| Formula | Symmetry | Method | Remark | Energy of mixing from LaAlO3 and LaInO3 in the R-3c structure [meV/atom] |
|---|---|---|---|---|
| La2AlInO6 | R-3 | DFT-r2SCAN | doubtful: the cell and its end members may not have kept one structure | 24.57 |